| compound | system | method | remark | result |
|---|---|---|---|---|
| bare W(110) surface | reaction [C5H7O2]* + MoF6 → F* + [C5H7O2]MoF5* at a full inhibitor layer of acetylacetone (enol) (bound by Hacac → C5H7O2* + ½ H2; 2.7 per nm²), at a gas pressure of 10 Pa, in a 1.48 nm² simulation cell | transition-state theory on optB88-vdW//r²SCAN+rVV10 | not checked against measurements; each molecule is taken to wait as the bound ion; from a constrained structure, not a true saddle; its electronic state is in doubt; the adsorbed precursor is ionized, so this holds only at about one per cell; with estimated vibrations | decadic logarithm of the rate coefficient in s⁻¹ for reaction out of the adsorbed state at 400 °C 2.8 |
| bare Ru(0001) surface | reaction [C3H8N]* + HfCl4 → Cl* + [C3H8N]HfCl3* at a full inhibitor layer of trimethylamine (bound by NMe3 → C3H8N* + ½ H2; 3.2 per nm²), at a gas pressure of 10 Pa, in a 1.57 nm² simulation cell | transition-state theory on rev-vdW-DF2//r²SCAN+rVV10 | not checked against measurements; from a constrained structure, not a true saddle; the top may be a constrained point on the way into the layer; with estimated vibrations | decadic logarithm of the rate coefficient in s⁻¹ for reaction out of the adsorbed state at 250 °C 8.7 |
| a-Al2O3 with a surface OH coverage of 7.2 per nm² | reaction W(CO)6 → W(CO)5* + CO at a full inhibitor layer of aniline (bound by aniline + OH* → C6H6N* + H2O; 4.5 per nm²), less one molecule per cell,, at a gas pressure of 10 Pa, in a 1.11 nm² simulation cell | transition-state theory on HSE06-D3(BJ)//r²SCAN+rVV10 | not checked against measurements; from a constrained structure, not a true saddle; one patch of a glass that a learned potential made; the slab has a lower form; with estimated vibrations | decadic logarithm of the rate coefficient in s⁻¹ for reaction out of the adsorbed state at 250 °C -15.8 |
| amorphous Si3N4 surface with 4.3 NH2 nm⁻² and 4.3 NH nm⁻² | reaction [C7H5O2]* + MoCl5 → Cl* + [C7H5O2]MoCl4 at a full inhibitor layer of benzoic acid (bound by PhCOOH + NH2* → C7H5O2* + NH3; 4.3 per nm²), at a gas pressure of 10 Pa, in a 1.16 nm² simulation cell | transition-state theory on rev-vdW-DF2//r²SCAN+rVV10 | not checked against measurements; from a constrained structure, not a true saddle; its edge-sharing tetrahedra may be unusually reactive; one patch of a glass that a learned potential made; the slab has a lower form; with estimated vibrations | decadic logarithm of the rate coefficient in s⁻¹ for reaction out of the adsorbed state at 400 °C -21.0 |